{"formula": "Sc2TcO5", "sg": "C2/c", "xc": "r²SCAN", "formation enthalpy [eV per atom]": -3.00}
{"formula": "SrRhSi", "sg": "P213", "xc": "r²SCAN", "calculated band gap [eV]": 0.00}